First-principles data

Si-substituted rutile TiO2 (2 Si_Ti per 8-f.u. cell), single SQS, zero stress, space group Cm by r²SCAN+rVV10 (remark: not checked against measurements) -> O contribution to the valence band maximum 0.98, fraction of Ti character at the bottom of the conduction band 0.90, fraction of O character at the bottom of the conduction band 0.08
InGaZnO4 in the amorphous state, O atom (bonded to 1 In, 2 Ga and 1 Zn; 3.36 Å from the defect) at an O vacancy holding one H (charge +1; as H on metal; the missing O was bonded to 1 In, 1 Ga and 2 Zn; nearest metals Ga at 2.0 Å, Zn at 2.2 Å, Zn at 2.4 Å, In at 3.0 Å and Ga at 3.1 Å) by DFT-r2SCAN (remark: such values missed their lab check; a learned potential made the glass; the sign means little, as η is near 1) -> ¹⁷O quadrupolar coupling constant C_Q 1.96 MHz, EFG asymmetry parameter η 0.92
tetragonal WSi2 (I4/mmm), C11b structure, uniaxial tension along [100], all other stress components relaxed by DFT-r2SCAN -> tensile modulus at low strain 419 GPa
bixbyite Sc2O3, substitutional Cr on the Sc site, 8a site, CN = 6 (O), d_avg = 2.12 Å by DFT-r2SCAN -> unpaired electron count at charge +3 0.0, unpaired electron count at charge +2 1, unpaired electron count at charge +1 2, unpaired electron count at charge 0 3, unpaired electron count at charge -1 4, on-site magnetic moment of Cr in the +2 charge state, integrated over the PAW sphere 1.11 μ_B
isolated system of one neutral molybdenum atom and one neutral rhodium atom, lowest-energy state found, separate α and β spatial orbitals by scalar-relativistic r²SCAN -> mean-square total spin ⟨S²⟩ at a distance of 0.3 Å 0.76, mean-square total spin ⟨S²⟩ at a distance of 0.35 Å 3.76, mean-square total spin ⟨S²⟩ at a distance of 0.4 Å 0.75, mean-square total spin ⟨S²⟩ at a distance of 0.45 Å 1.67, mean-square total spin ⟨S²⟩ at a distance of 0.5 Å 3.80, mean-square total spin ⟨S²⟩ at a distance of 0.6 Å 8.75
intermediate in the aqueous cleavage of the Si-C bond of SiF3-CH3 (a cluster model of a low-k organosilicate) by OH⁻, 2 further explicit waters, etchant at 1 mol/L, associative path; at this point: adduct by ωB97M-V/SMD//B3LYP-D4 -> Wiberg bond index of the Si–C bond to the leaving group 0.77, IAO atomic charge at the Si centre 1.91 e, charge of the departing C atom in the intrinsic atomic orbital basis -0.94 e, WBI of the newly formed Si–O bond 0.68
HCOOH* → HCO* + OH* on Ru(10-15) by rev-vdW-DF2 -> TS C···O distance (bond cleavage) 1.95 Å, TS imaginary mode frequency with a frozen slab (absolute value) 254 cm⁻¹, net adsorbate charge at the transition state from Bader analysis -0.64 e, E_ZPE(TS) − E_ZPE(IS) -0.07 eV
pseudomorphic Al0.5Ga0.5N on GaN(0001), mean line of the regular Ga atoms inside the Al0.5Ga0.5N in a stack by r²SCAN ΔSCF on HSE06 geometries (remark: one small model of the interface; the alloy is an ordered stand-in; includes this model's interface dipole) -> offset of the GaN-VBM-referenced Ga 2p binding energy from the vacuum-referenced value for GaCl3 vapor -10.35 eV